Simulation summary

crystal, case, theory, remark, result
V_O near the a-Al2O3/a-InGa3Zn2O8 interface, "2.0 Å into the amorphous Al2O3 from interface 1, total charge +1, reaction: H in the O vacancy → the vacancy + H on a nearby anion", HSE06, one path at one site in one model; not checked against measurements, forward barrier 2.40 eV
a regular O atom near the interface of amorphous HfO2 on amorphous In3GaZn2O8, "1.1 Å into the amorphous HfO2 from interface 1, total charge +1, reaction: O-H → H on another O, sought towards the channel's middle", HSE06, one path at one site in one model; not checked against measurements, forward barrier 1.12 eV; reverse barrier 0.47 eV; reaction energy (final less initial state) 0.64 eV
an O vacancy near the interface of orthorhombic Hf0.5Zr0.5O2(100) on amorphous SiO2, "1.8 Å into the orthorhombic Hf0.5Zr0.5O2 from interface 1, total charge 0, reaction: the O vacancy + H2 → 2 H on its cations", r²SCAN, one path at one site in one model; not checked against measurements, forward barrier 0.39 eV; reverse barrier 1.54 eV; reaction energy (final less initial state) -1.15 eV
an O vacancy near the interface of amorphous HfO2 on amorphous SiO2 (model 2), "1.2 Å into the amorphous SiO2 from interface 1, total charge 0, reaction: Si-Si + a free H atom → Si• + H-Si, or a bridge of H", RPBE, one path at one site in one model; not checked against measurements, forward barrier 0.15 eV; reverse barrier 0.66 eV; reaction energy (final less initial state) -0.51 eV
"dangling bond on a Ga atom back-bonded to two As and one O, near the interface between Al2O3 and GaAs(001) terminated by Ga", "0.5 Å into the GaAs from interface 2, the lower cation-terminated (001) face of GaAs against Al2O3, total charge 0, reaction: Ga• + HF → Ga-F + H", r²SCAN, "one path at one site in one model; the released atom ends up bonded, not free; not checked against measurements", forward barrier 0.11 eV
Si dangling bond back-bonded to three C atoms near the SiO2/4H-SiC(11-20) interface, "0.8 Å into the 4H-SiC from interface 2, total charge 0, reaction: Si-H → bare Si + H in a nearby bond", HSE06, "one path at one site in one model; the bonds that change differ from those named; an end point may not be fully relaxed; a higher saddle may be missing; more than one step, with one saddle converged; this method missed its lab check", forward barrier 4.17 eV
"regular O site near the interface between amorphous InGaZnO4 and amorphous SiO2 on top of it, model 2", "3.2 Å into the amorphous InGaZnO4 from interface 1, total charge +1, reaction: O-H → H on another O, sought towards the channel's middle", r²SCAN, one path at one site in one model; not checked against measurements, forward barrier 0.35 eV; reverse barrier 1.05 eV; reaction energy (final less initial state) -0.70 eV
Si dangling bond with two Ge back bonds and one O back bond near the interface between a HfO2/SiO2 stack and Si0.75Ge0.25(001) strained to the Si lattice constant, "0.4 Å into the Si0.75Ge0.25 from interface 4, the lower (001) face of Si0.75Ge0.25 against SiO2, total charge 0, reaction: Si-F + H2O → Si-OH + HF", r2SCAN+rVV10, one path at one site in one model; not checked against measurements, forward barrier 2.51 eV; reverse barrier 0.41 eV; reaction energy (final less initial state) 2.09 eV